Calculated properties

Within HSE, the point defect Pb_Ge in diamond-cubic germanium in Fd-3m (neutral) is found to have a direction-independent on-site spring constant k of lead of 11.1 eV/Å².